DFT results

silicon carbodiimide nitride (Si<sub>2</sub>CN<sub>4</sub>) in Aea2, #41, Bi<sub>C</sub> center by r2SCAN meta-GGA (remark: this charge state isn't settled) -> closest bismuth–nitrogen distance, charge state +1 2.10 Å, bismuth displacement from the lattice site in the +1 charge state 1.58 Å